Simulation summary

1. CF3COOH adsorbed on the α-cristobalite SiO2 (101) surface with 2.4 OSiMe3 nm⁻² and 2.4 OH nm⁻², associative (non-dissociative) adsorption at 0.61 nm⁻²: r2SCAN+rVV10 (remark: distant slab atoms move, so it may depend on the cell's size; one of several forms of this termination; at best metastable, as a reacted form is lower in r2SCAN+rVV10) shortest H-bond donated by the adsorbate (O–H···O, H···acceptor distance) 1.63 Å, largest change in O-H bond length on adsorption 0.035 Å, largest change in C-O bond length on adsorption -0.030 Å, largest change in C-F bond length on adsorption 0.012 Å